Q: What does PBEsol on r2SCAN geometries give for dissolved Re in Pd2Si (space group #189) (element-rich limits at μ_i = μ_i(pure element) or where a vacancy formation energy reaches zero, other compounds neglected) (remark: the same calculation in r2SCAN missed its lab check)?
A: The activation energy for Pd-vacancy-mediated diffusion at equilibrium under Pd-rich conditions, referenced to the most stable site is 3.06 eV and the Q (V_Pd mechanism, equilibrium, Si-rich, from the most stable site) is 1.90 eV.